DFT results

## W (110), bare, reaction Mo(cht)(CO)3 → Mo(cht)(CO)2* + CO* (Mo(cht)(CO)3 = tricarbonyl(cycloheptatriene)molybdenum) at a full inhibitor layer of 3-hexyne (bound by hexyne → C6H9* + ½ H2; 3.4 per nm²), less one molecule per cell,, 1.48 nm² slab cell, gas phase at 10 Pa
transition-state theory on r2SCAN+rVV10 results
remark: not checked against measurements; a spectator ligand has slipped on or left its metal; from a constrained structure, not a true saddle; the rate leaves out the wait in a deeper state, so may be far too fast; the top may be a constrained point on the way into the layer; with estimated vibrations
log10(k_rev/s⁻¹) at 250 °C: -11.1

## amorphous Al2O3 surface with an OH density of 7.2 nm⁻², reaction MoCl5 → MoCl4* + Cl* at a full inhibitor layer of octylphosphonic acid (bound by OctPO3H2 → OctPO3H2*; 4.5 per nm²), surface cell area 1.11 nm²
optB88-vdW//r2SCAN+rVV10 results
remark: not checked against measurements; from a constrained structure, not a true saddle; one patch of a glass that a learned potential made; the reference layer relaxed to a lower form; the slab has a lower form
TS energy relative to separated reactants: 4.32 eV
surface reaction barrier starting from the adsorbed state: 5.05 eV
ΔE‡ shift of the TS level by the inhibitor (inhibited − uninhibited, best site on each): 5.90 eV

## amorphous HfO2 surface with an OH density of 6.7 nm⁻², reaction O-H* + Y(MeCp)3 → O-Y(MeCp)2* + MeCpH (Y(MeCp)3 = tris(methylcyclopentadienyl)yttrium), 1.19 nm² slab cell, gas phase at 10 Pa
transition-state theory on HSE06-D3(BJ)//r2SCAN+rVV10 results
remark: r2SCAN+rVV10 missed its lab check on sticking probabilities; a lower path may exist; crowded by its periodic images; one patch of a glass that a learned potential made
Arrhenius activation energy at 250 °C, relative to the adsorbed state: 0.52 eV
log10 of the rate constant from the adsorbed state in s⁻¹ at 250 °C: 7.6

## Mo (110), bare, reaction MoO2Cl2 → MoO2Cl* + Cl* at a full inhibitor layer of phenylphosphonic acid (bound by PhPO3H2 → PC6H6O3* + ½ H2; 2.0 per nm²), less one molecule per cell,, 1.54 nm² slab cell, gas phase at 10 Pa
transition-state theory on optB88-vdW//r2SCAN+rVV10 results
remark: not checked against measurements; an upper limit; with estimated vibrations
log₁₀ of the net reaction rate per surface site (s⁻¹) at 250 °C, side reactions ignored: 4.2
log₁₀ of the net reaction rate per surface site (s⁻¹) at 400 °C, side reactions ignored: 4.2
log₁₀ of the net reaction rate per surface site (s⁻¹) at 550 °C, side reactions ignored: 4.1

## TiN(111), with a full layer of O in the places of the next N, and H on one O in three, reaction O-H* + Mo(NtBu)2(NMe2)2 → O-Mo(NtBu)2(NMe2)* + HNMe2 (with further changes of bonds; Mo(NtBu)2(NMe2)2 = bis(tert-butylimido)bis(dimethylamido)molybdenum), 1.62 nm² cell
RPBE//r2SCAN+rVV10 results
remark: not checked against measurements; other bonds change too
reaction energy including product desorption, relative to the separated reactants: -0.24 eV

## amorphous Si3N4 with 4.3 F and 4.3 NH per nm², tricarbonyl(2,3-dimethylbutadiene)ruthenium adsorbed, 1.16 nm² cell
transition-state theory on optB88-vdW//r2SCAN+rVV10 results
remark: not checked against measurements; one patch of a glass that a learned potential made; the slab has a lower form
kB T² d ln k_des/dT for molecular desorption at 250 °C: 0.85 eV
log10(k_des/s⁻¹) for molecular desorption at 150 °C: 7.8
log10(k_des/s⁻¹) for molecular desorption at 250 °C: 9.7
log10(k_des/s⁻¹) for molecular desorption at 350 °C: 11.0
log10(k_des/s⁻¹) for molecular desorption at 450 °C: 12.0

## Cu (111), bare, reaction Ru(tmm)(CO)3 → Ru(CO)3* + tmm* (Ru(tmm)(CO)3 = tricarbonyl(trimethylenemethane)ruthenium) at a full inhibitor layer of octylphosphonic acid (bound by OctPO3H2 → PC8H18O3* + ½ H2; 5.4 per nm²), 1.48 nm² slab cell, gas phase at 10 Pa
transition-state theory on optB88-vdW//r2SCAN+rVV10 results
remark: not checked against measurements; a structure isn't fully relaxed; a surface atom is drawn up, over an unknown barrier; from a constrained structure, not a true saddle; its electronic state is in doubt; the inhibitors move aside, over an unknown barrier; with estimated vibrations
Arrhenius activation energy at 250 °C, relative to the adsorbed state: 4.32 eV
log10 of the rate constant from the adsorbed state in s⁻¹ at 250 °C: -28.4
log10 of the probability of reaction per gas-surface collision at 250 °C: -42.8

## amorphous SiO2 surface with an OH density of 4.1 nm⁻², reaction O-H* + Cu(hfac)2 → O-Cu(hfac)* + Hhfac (Cu(hfac)2 = bis(hexafluoroacetylacetonato)copper), 2.90 nm² slab cell, gas phase at 10 Pa
transition-state theory on HSE06-D3(BJ)//r2SCAN+rVV10 results
remark: r2SCAN+rVV10 missed its lab check on sticking probabilities; one patch of a glass that a learned potential made; the slab has a lower form
log₁₀ of the net reaction rate per surface site (s⁻¹) at 150 °C, side reactions ignored: 1.3
log₁₀ of the net reaction rate per surface site (s⁻¹) at 250 °C, side reactions ignored: 0.8
log₁₀ of the net reaction rate per surface site (s⁻¹) at 350 °C, side reactions ignored: 0.3
log₁₀ of the net reaction rate per surface site (s⁻¹) at 450 °C, side reactions ignored: -0.1

## wurtzite ZnO(0001) surface hydroxylated with 5.6 OH/nm² at bridging sites, MoO2Cl2 adsorbed on a full inhibitor layer of butanethiol (bound by BuSH + OH* → C4H9S* + H2O; 5.5 per nm²), less one molecule per cell,, 1.44 nm² slab cell, gas phase at 10 Pa
transition-state theory on r2SCAN+rVV10 results
remark: not checked against measurements; it binds more strongly between the inhibitors; rates may be too high at low temperature; the polar slab has an unscreened field; with estimated vibrations
log10(θ) at adsorption-desorption equilibrium for the intact molecule, 400 °C, reactions ignored: -10.3

## disordered RuO2 layer on Ru(0001), with 3.8 OH per nm² (a model of ruthenium's native oxide), carrying the product of O-H* + Ru(tmm)(CO)3 → O-Ru(CO)3(tmm·H)*, H2 adsorbed, 1.57 nm² slab cell, gas phase at 10 Pa
transition-state theory on optB88-vdW//r2SCAN+rVV10 results
remark: not checked against measurements; its electronic state is in doubt; one patch of a glass that a learned potential made; the reference surface relaxed to a lower form
log10(θ) at adsorption-desorption equilibrium for the intact molecule, 250 °C, reactions ignored: -8.0

## Si(110), with one H on each top Si atom, Si3H8 adsorbed, 1.25 nm² cell, gas at 10 Pa
transition-state theory on optB88-vdW//r2SCAN+rVV10 results
remark: not checked against measurements
log10(θ) at adsorption-desorption equilibrium for the intact molecule, 250 °C, reactions ignored: -8.2

## Ru (0001), bare, inhibitor layer of imidazole (bound by imidazole → C3H3N2* + ½ H2), surface cell area 1.57 nm²
RPBE//r2SCAN+rVV10 results
remark: r2SCAN+rVV10 missed its lab check on layers' densities and losses; this form may be reached only by further steps
reaction energy per added molecule from 0 to 0.6 per nm²: -0.11 eV

## Co (0001), bare, reaction Ru(tmm)(CO)3 → C7H5O3Ru* + H* (by C-H scission; Ru(tmm)(CO)3 = tricarbonyl(trimethylenemethane)ruthenium) at a full inhibitor layer of butylphosphonic acid (bound by BuPO3H2 → PC4H10O3* + ½ H2; 5.4 per nm²), 1.47 nm² slab cell, gas phase at 10 Pa
transition-state theory on r2SCAN+rVV10 results
remark: not checked against measurements; from a constrained structure, not a true saddle; the inhibitors move aside, over an unknown barrier; with estimated vibrations
log10(ν / s⁻¹) of the reaction out of the adsorbed state at 250 °C: 12.2
log10 of the rate constant from the adsorbed state in s⁻¹ at 250 °C: -57.5

## hydroxylated rutile SnO2 (110) slab with 4.7 terminal OH/nm² and 4.7 bridging OH/nm², reaction O-H* + HfCp(NMe2)3 → O-Hf(C5H5)(NMe2)2* + HNMe2 (HfCp(NMe2)3 = (cyclopentadienyl)tris(dimethylamido)hafnium), 1.29 nm² slab cell, gas phase at 10 Pa
transition-state theory on optB88-vdW//r2SCAN+rVV10 results
remark: r2SCAN+rVV10 missed its lab check on sticking probabilities; an electron probably moves on adsorption; an upper limit; no saddle was found; sensitive to the slab's thickness
log₁₀ of the net reaction rate per surface site (s⁻¹) at 150 °C, side reactions ignored: 4.1
log₁₀ of the net reaction rate per surface site (s⁻¹) at 250 °C, side reactions ignored: 4.1
log₁₀ of the net reaction rate per surface site (s⁻¹) at 350 °C, side reactions ignored: 4.0
log₁₀ of the net reaction rate per surface site (s⁻¹) at 450 °C, side reactions ignored: 4.0